| formula | case | functional | remark | result |
|---|---|---|---|---|
| Mo(PhEt)2-exposed amorphous TiO₂ (4.1 OH·nm⁻²) carrying O-Mo(PhEt)(PhEt·H)* from reaction with O-H* | reaction Mo(PhEt)(PhEt·H)* + H2 → MoH(PhEt)* + PhEt·H2, 1.46 nm² supercell, gas pressure 10 Pa | transition-state theory on optB88-vdW//r²SCAN+rVV10 | not checked against measurements; one patch of a glass that a learned potential made; other bonds change too; the precursor's own reaction is doubtful | activation energy from the local Arrhenius slope for gaseous product desorption at 250 °C 0.80 eV; log10(k_des/s⁻¹) of the gaseous product at 250 °C 11.4 |
| a-Al₂O₃ with an OH site density of 7.2 sites/nm² | reaction O-H* + SiMe3(NMe2) → O-SiMe3* + HNMe2 (SiMe3(NMe2) = (dimethylamino)trimethylsilane), 1.11 nm² supercell, gas pressure 10 Pa | transition-state theory on optB88-vdW//r²SCAN+rVV10 | not checked against measurements; one patch of a glass that a learned potential made; the slab has a lower form | activation energy from the local Arrhenius slope for gaseous product desorption at 250 °C 0.82 eV; log10(k_des/s⁻¹) of the gaseous product at 250 °C 9.4 |
| amorphous Si2N2O with 1.7 NH2, 3.4 OH and 3.4 NH per nm² | reaction N-H* + MoCl5 → N-MoCl4* + HCl, 1.18 nm² cell, gas at 10 Pa | transition-state theory on r²SCAN+rVV10 | not checked against measurements; its edge-sharing tetrahedra may be unusually reactive; one patch of a glass that a learned potential made; the adsorbed by-product has given its proton to another atom; the slab has a lower form; with estimated vibrations | activation energy from the local Arrhenius slope for gaseous product desorption at 250 °C 0.80 eV; log10 of the prefactor of desorption of the gaseous product in s⁻¹ at 250 °C 13.0; log10(k_des/s⁻¹) of the gaseous product at 250 °C 5.4 |
| silicon (100)-(2×1) surface in which every dimer carries one OH group and one hydrogen atom (OH always on the same side of the row) | reaction Ru(dmbd)(CO)3 → Ru(dmbd)(CO)2* + CO (Ru(dmbd)(CO)3 = tricarbonyl(2,3-dimethylbutadiene)ruthenium), 1.18 nm² supercell, gas pressure 10 Pa | transition-state theory on optB88-vdW//r²SCAN+rVV10 | not checked against measurements; with estimated vibrations | activation energy from the local Arrhenius slope for gaseous product desorption at 250 °C 0.11 eV; log10(k_des/s⁻¹) of the gaseous product at 250 °C 12.2 |
| a-HfO₂ with an OH site density of 6.7 sites/nm² | reaction O-H* + Si(nPr)Cl3 → O-Si(nPr)Cl2* + HCl (Si(nPr)Cl3 = trichloro(propyl)silane), 1.19 nm² supercell, gas pressure 10 Pa | transition-state theory on optB88-vdW//r²SCAN+rVV10 | not checked against measurements; one patch of a glass that a learned potential made; other bonds change too | activation energy from the local Arrhenius slope for gaseous product desorption at 250 °C 0.24 eV; log10(k_des/s⁻¹) of the gaseous product at 250 °C 12.6 |
| clean Cu(111) | reaction C4H11O3Si* + H2O → Si(nBu)(OH)3 + OH* at a full inhibitor layer of butyltrihydroxysilane (bound by Si(nBu)(OH)3 → SiC4H11O3* + ½ H2; 5.4 per nm²), 1.48 nm² supercell, gas pressure 10 Pa | transition-state theory on r²SCAN+rVV10 | this method missed its lab check on layers' densities and losses | activation energy from the local Arrhenius slope for gaseous product desorption at 250 °C 1.17 eV; log10 of the prefactor of desorption of the gaseous product in s⁻¹ at 250 °C 21.3; log10(k_des/s⁻¹) of the gaseous product at 250 °C 10.1 |
| amorphous WO3 with 4.1 OH per nm² (a model of tungsten's native oxide), carrying the product of O-H* + Ru(EtCp)(dmpd) → O-Ru(EtCp)* + Hdmpd | reaction Ru(EtCp)* + H2 → RuH* + EtCpH, 1.46 nm² cell, gas at 10 Pa | transition-state theory on optB88-vdW//r²SCAN+rVV10 | not checked against measurements; a structure isn't fully relaxed; one patch of a glass that a learned potential made; the precursor's own reaction is doubtful; with estimated vibrations | activation energy from the local Arrhenius slope for gaseous product desorption at 250 °C 3.35 eV; log10(k_des/s⁻¹) of the gaseous product at 250 °C -13.3 |
| amorphous SiO2 with 4.1 OH per nm² | reaction [C7H17NO2Si]H* + Ru(EtCp)2 → [C7H17NO2Si]Ru(EtCp)* + EtCpH (Ru(EtCp)2 = bis(ethylcyclopentadienyl)ruthenium) at a full inhibitor layer of (3-aminopropyl)triethoxysilane (bound by APTES + H* → SiC7H18NO2* + C2H6O; 1.4 per nm²), 1.45 nm² cell, gas at 10 Pa | transition-state theory on optB88-vdW//r²SCAN+rVV10 | not checked against measurements; one patch of a glass that a learned potential made; the separated products may be too high; the slab has a lower form; with estimated vibrations | activation energy from the local Arrhenius slope for gaseous product desorption at 250 °C 1.11 eV; log10(k_des/s⁻¹) of the gaseous product at 250 °C 9.8 |
| clean Ru(0001) | reaction CH3S* + H2O → MeSH + OH* at a full inhibitor layer of methanethiol (bound by MeSH → CH3S* + ½ H2; 6.3 per nm²), 1.57 nm² supercell, gas pressure 10 Pa | transition-state theory on r²SCAN+rVV10 | this method missed its lab check on layers' densities and losses | activation energy from the local Arrhenius slope for gaseous product desorption at 250 °C 1.10 eV; log10 of the prefactor of desorption of the gaseous product in s⁻¹ at 250 °C 17.4; log10(k_des/s⁻¹) of the gaseous product at 250 °C 6.7 |
| bare TiN(100) | reaction [CH3O]* + Ru(tmm)(CO)3 → [CH3O]Ru(tmm)(CO)2* + CO (Ru(tmm)(CO)3 = tricarbonyl(trimethylenemethane)ruthenium) at a full inhibitor layer of trimethoxy(phenyl)silane (bound by SiPh(OMe)3 → SiC8H11O2* + CH3O*; 1.1 per nm²), 1.78 nm² cell, gas at 10 Pa | transition-state theory on optB88-vdW//r²SCAN+rVV10 | not checked against measurements; with estimated vibrations | activation energy from the local Arrhenius slope for gaseous product desorption at 250 °C 0.67 eV; log10(k_des/s⁻¹) of the gaseous product at 250 °C 9.7 |
| OH-terminated wurtzite ZnO(0001) with a bridging hydroxyl density of 5.6 nm⁻² | reaction [C6H6N]* + MoCl5 → Cl* + [C6H6N]MoCl4 at a full inhibitor layer of aniline (bound by aniline + OH* → C6H6N* + H2O; 4.9 per nm²), less one molecule per cell,, 1.44 nm² supercell, gas pressure 10 Pa | transition-state theory on rev-vdW-DF2//r²SCAN+rVV10 | not checked against measurements; in the adsorbed product the ligand only bridges to the surface; its electronic state is in doubt; other bonds change too; the polar slab has an unscreened field; the reference layer relaxed to a lower form; with estimated vibrations | activation energy from the local Arrhenius slope for gaseous product desorption at 400 °C 1.00 eV; log10(k_des/s⁻¹) of the gaseous product at 400 °C 11.4 |
| amorphous Si3N4 with 4.3 NH2 and 4.3 NH per nm² | reaction N-H* + Ir(acac)3 → N-Ir(acac)2* + Hacac (Ir(acac)3 = tris(acetylacetonato)iridium), 2.33 nm² cell, gas at 10 Pa | transition-state theory on r²SCAN+rVV10 | not checked against measurements; its edge-sharing tetrahedra may be unusually reactive; one patch of a glass that a learned potential made; the slab has a lower form | activation energy from the local Arrhenius slope for gaseous product desorption at 250 °C 1.27 eV; log10 of the prefactor of desorption of the gaseous product in s⁻¹ at 250 °C 20.0; log10(k_des/s⁻¹) of the gaseous product at 250 °C 7.8 |